At the ωB97M-V/C-PCM//B3LYP-D4 level, the aqueous cleavage of the Si-N bond of Si(OSiH3)2(NH2)-NHSiH3 (a cluster model of silicon oxynitride) by acid hydrolysis with H3O⁺ (3 further explicit waters, etchant at 1 mol/L, associative path) (remark: this method missed its lab check; ωB97M-V's Si-N barriers are far below those from measured etch rates) shows a ΔG‡ at 25 °C (maximum rise in G from the reactants or any prior minimum) of 23.6 kJ mol⁻¹ and a log10 of the Eyring rate constant per bond (s⁻¹) at 25 °C and 1 M etchant of 8.7. At the PBEsol ΔSCF on r2SCAN+rVV10 geometries level, a C atom (in C2H5Zn; bonded to 3 H and C) of reacted ZnEt2 (split into C2H5Zn (on Mo) and C2H5 (on Mo)) on Mo(110) slab with a p(2×1) array of O adatoms in threefold-coordinated hollows (½ monolayer) (coverage 0.89 per nm²) (remark: not checked against measurements; other products may be lower) shows a C 1s binding energy plus adsorbate-free surface work function, minus the 1s binding energy of C bonded to 3 H and C in gaseous diethylzinc of -1.00 eV. According to r2SCAN+rVV10, GeH4 on the clean TiN(111) surface, Ti-terminated (coverage 1.08 per nm², reacted: split into GeH (on Ti) and 3 × H (on Ti), 3 Ge-H bonds opened) (remark: this method missed its lab check; may include a change of the slab's magnetic state; the slab's magnetism is unchecked; the slab's magnetism is probably much exaggerated) has a reactive adsorption energy from the gas (negative if exothermic) of -6.14 eV. According to r2SCAN+rVV10, wurtzite AlN alloyed with Zn and Zr at 8.33% and 8.33% of the cation sites, respectively (stress-free, one quasi-random Al40Zn4Zr4N48 cell, uniform polarization reversal through the layered hexagonal structure) has a transition-state cell volume normalized per cation site of 20.58 Å3, a c/a at the transition state of 1.278 and a theoretical electronic band gap (at the transition state) of 2.40 eV. At the rev-vdW-DF2//r2SCAN+rVV10 level, SiCl4/anatase-TiO2(001), clean surface (coverage 0.78 per nm², intact) (remark: not checked against measurements; the real surface's reconstruction is left out; at best metastable, as a reacted form is lower in r2SCAN+rVV10) shows a binding energy to the surface (negative if bound) of -1.62 eV. At the transition-state theory with Eckart tunneling on r2SCAN-D4//ωB97X-D3(BJ) level, the gas-phase reaction Hf(MeCp)2(CH3)2 + HOSiH2OSiH2OH → Hf(OSiH2OSiH2OH)(MeCp)(CH3)2 + MeCpH (path: direct proton transfer from the second OH; second reactant: a molecular model of a pair of neighbouring silanols; surface modeled: silica; MeCpH: 1-methylcyclopentadiene) (remark: not checked against measurements; part of the path wasn't followed, so the barrier may be higher) shows a log10 of the bimolecular rate constant in cm³/(molecule·s) at 100 °C (high-pressure limit) of -25.8, a log10 of the bimolecular rate constant in cm³/(molecule·s) at 200 °C (high-pressure limit) of -24.1, a log10 of the bimolecular rate constant in cm³/(molecule·s) at 300 °C (high-pressure limit) of -22.9 and a log10 of the bimolecular rate constant in cm³/(molecule·s) at 400 °C (high-pressure limit) of -22.1. At the DFT-PBEsol level, an uncharged 180° domain wall in a CuInP2S6-type monolayer of CuInP2S6 (started between two rows of mobile ions, two walls per 2 cells) (remark: not checked against measurements; the wall may be at a saddle, and functionals differ widely) shows a domain-wall energy per unit length (negative when stripes are favoured) of -3.67 meV/Å and a ratio of the peak polar displacement between domain walls to that of the monodomain layer of 1.01. At the optB88-vdW//rev-vdW-DF2 level, Rh2Si (101) [Pnma] (outer planes as cut: Rh/Rh/Rh/Si at depths of 0.0/0.2/0.4/0.7 Å, number 1 by rising energy of 2 such terminations, which differ deeper down, axes: 5.5 × 3.9 × 7.4 Å) (remark: not checked against measurements) shows a vacuum work function of 4.87 eV. At the CCSD(T)//ωB97X-D3(BJ) level, the gas-phase DEA reaction VO(NH2) + e⁻ → V(NH2) + O⁻ (remark: not checked against measurements; some of this molecule's thresholds have a large triples correction) shows a 0 K thermochemical threshold energy of 5.14 eV. According to B2GP-PLYP-D3(BJ)//ωB97X-D3(BJ), the gas-phase ion-pair formation e⁻ + BMe2(O2CH) → BMe(O2CH)⁺ + CH3⁻ + e⁻ (remark: not checked against measurements) has a 0 K thermochemical threshold energy of 10.55 eV. According to r2SCAN+rVV10, a freestanding (111)-oriented nonpolar Pbcn Hf0.5Zr0.5O2 thin film with a thickness of 5 cation layers (indexed on a 4.9 × 5.7 × 5.2 Å cell, Hf and Zr in alternate planes, at +3% biaxial strain, bare) (remark: not checked against measurements; it may have no barrier to the lower form; only metastable; the k-mesh can miss a band edge) has an ionization energy at the positive polar face of 6.78 eV, an ionization potential of the negatively polarized surface of 6.87 eV, a depth of the conduction band minimum below the vacuum level of the positive polar face of 2.65 eV, an Eea (negatively polarised face) of 2.74 eV and a theoretical electronic band gap (counting any surface states) of 4.13 eV. At the ωB97M-V//ωB97X-D3(BJ) level, gaseous WH2F⁻ (quintet, anion of: fluorodihydridotungsten) (remark: the singlet is spin-contaminated, so the true gap may differ much) shows an Eel(S = 0) − Eel(S = 2) of 0.55 eV. At the DFT-r2SCAN level, an isolated [100] nanowire with a diameter of 0.8 nm, made of molybdenum disilicide [I4/mmm] (12 atoms per repeat, as Mo4Si8, 300 K, current along the wire) (remark: not checked against measurements; another spin state competes) shows a conductance in the ballistic limit of 3.16 G₀, an area-specific ballistic conductance G_bal/A of 0.488 ×10¹⁵ S/m², a specific ballistic conductance (G/A) divided by its bulk value of 4.51 and a fraction of bulk conductivity at the same constant scattering time of 1.81. According to PBEsol ΔSCF on HSE06 geometries, a Si atom (bonded to 4 O at 1.59 to 1.65 Å; 1.7 Å into the amorphous SiO2 from the interface at the C face (000-1) of 4H-SiC) in a stack of nitrided SiO2 on the polar faces of 4H-SiC (remark: atoms' shifts narrowly missed their lab check; one small model of the interface; the frozen core made Si's shifts 12% too large in test molecules; includes this model's interface dipole) has an EB − ⟨EB⟩ for Si 2p (average taken inside the 4H-SiC) of 2.31 eV, a Si 2p BE shift excluding final-state screening, referenced to the mean line in the interior of the 4H-SiC of 1.09 eV and an electronic relaxation contribution to the Si 2p BE shift from the average over interior silicon atoms of the 4H-SiC of 1.22 eV. At the r2SCAN+rVV10//rev-vdW-DF2 level, CH3O(ads) on HfN(100), mixed Hf–N termination (1.03 nm² cell) (remark: not checked against measurements; lies above a mixture of thinner and denser layers in rev-vdW-DF2; the program warned about an electronic state) shows an average formation energy per adsorbate at a coverage of 2.9 nm⁻², relative to gas-phase CH4, H2O and H2 of -0.96 eV, an average formation energy per adsorbate at a coverage of 3.9 nm⁻², relative to gas-phase CH4, H2O and H2 of -0.96 eV and an average formation energy per adsorbate at a coverage of 5.8 nm⁻², relative to gas-phase CH4, H2O and H2 of -0.98 eV. According to harmonic transition-state theory on rev-vdW-DF2, the decomposition of surface-bound AlH(CH3O) to surface-bound AlH and CH3O on aluminum-terminated Al3Ta(110) (remark: this method missed its lab check on barriers; the saddle has no imaginary mode on a rigid slab) has a log10 of the forward rate constant in s⁻¹ at 200 °C of 6.4, a log10 of the forward rate constant in s⁻¹ at 300 °C of 7.5, a log10 of the forward rate constant in s⁻¹ at 400 °C of 8.3 and a common logarithm of the rate constant of the back reaction in s⁻¹ per site, at 300 °C and unit coverages of 12.8. At the r2SCAN+rVV10 level, the etch step (*O)3Si(OH) + HF(g) + MeOH(g) → (*O)3SiF + CH3OH(g) + H2O(g) (HF replacing OH, with MeOH as the proton's relay) on OH-terminated a-SiO2, 4.1 OH/nm² (at a site where one Si atom starts bonded to O at 1.59, O at 1.61, O at 1.64, O at 1.65 Å, 1.45 nm² cell) (remark: not checked against measurements; a better way to the gas may need less; one patch of a glass that a learned potential made; one site of one small amorphous model; the surface is metastable, as it has a lower form) shows an E_des,total (both gaseous products) of 0.90 eV. At the HSE06 on r2SCAN geometries level, an O atom (bonded to 2 In and 1 Ga; 2.99 Å from the defect) at interstitial H (charge -1; as H on metal; nearest metals Ga at 1.8 Å, In at 1.9 Å, Ga at 2.8 Å, In at 3.1 Å and In at 3.3 Å) in amorphous oxide with a metal composition of In:Ga:Zn = 2:2:1 (remark: such values missed their lab check; a learned potential made the glass; usually not the lowest form at this charge) shows a ¹⁷O quadrupole coupling C_Q (eQV_zz/h) of 5.15 MHz. According to DFT-r2SCAN, hexagonal YPdAl [P-62m] (r2SCAN structure) has an average carrier speed at the Fermi level of 4.86 ×10⁵ m/s. According to ωB97M-V/C-PCM//B3LYP-D4, the aqueous cleavage of the Si-Si bond of SiHF-Si on an edge of a ten-atom cage cut from silicon and capped with H, as on a (100) face (a cluster model of silicon) by water (3 further explicit waters, in pure water, associative path) (remark: this method missed its lab check) has a G(reactant complex) − G(separated reactants) at 25 °C of 27.0 kJ mol⁻¹, a Gibbs free energy of the first transition state (Si-O bond formation and 2 H transfers) relative to the separated reactants at 25 °C of 76.8 kJ mol⁻¹, a G(first intermediate, adduct) − G(separated reactants) at 25 °C of 70.4 kJ mol⁻¹, a ΔG‡ of TS2 (Si–Si scission, 25 °C) measured from the separated reactants of 87.0 kJ mol⁻¹, a relative Gibbs energy ΔG of INT2 (bond cleaved, incoming group bound to the central atom, 25 °C, separated reactants as zero) of 78.3 kJ mol⁻¹ and a free energy at 25 °C of the third activated complex (2 hydrogen transfers) with the separated reactants taken as zero of 83.8 kJ mol⁻¹. According to RPBE//rev-vdW-DF2, the reaction IrCp(CO)2* + H* → Ir(CO)2* + CpH* on Si-terminated IrSi(011) (axes b < a < c) (remark: this method puts whole depositions too far uphill) has a ΔE_rxn (species adsorbed separately) of -1.61 eV. According to rev-vdW-DF2 on r2SCAN+rVV10 geometries, the reaction Si-O + H2 → Si-H + H-O of one molecule with one Si-O bond in methyl-terminated OSG (SiCOH) with Me/Si = 1.0 (Si22C22O33H66 cell) (at one 1.63 Å bond picked as typical, with the attacked Si bonded to 3 O and 1 C, and the leaving O to 2 Si at an angle of 133° to the bond) (remark: not checked against measurements; the glass is a bond-switching model) has an insertion energy of the intact molecule from the gas phase to a site beside the bond in the empty glass of 0.13 eV. According to r2SCAN+rVV10, the band of the antisymmetric C-H stretch of CH3 bonded to N (the higher in wavenumber of 2 such; 3 modes per cell) at the reacting site after the step N-H* + Hf(NMe2)4 → N-Hf(NMe2)3* + HNMe2 on β-Si3N4(0001) with 6.0 NH2/nm² and 6.0 NH/nm² (1.5 nm² cell) (remark: such values missed their lab check in r2SCAN+rVV10; the product may have lower forms) has a mean harmonic wavenumber weighted by IR intensity of 3063 cm⁻¹, a fundamental frequency in the Morse oscillator model of 2927 cm⁻¹ and an ω_harm (D in place of H) of 2264 cm⁻¹. At the rev-vdW-DF2 level, Co(0001) with adsorbed cyclo-C(CHCH2)CHCHCHCH shows a net adsorbate charge (Bader partitioning of the electron density) of -0.75 e, a ΔΦ (after minus before adsorption) at one adsorbate per 0.85 nm² of -1.20 eV and a highest harmonic wavenumber of the adsorbate of 3091 cm⁻¹.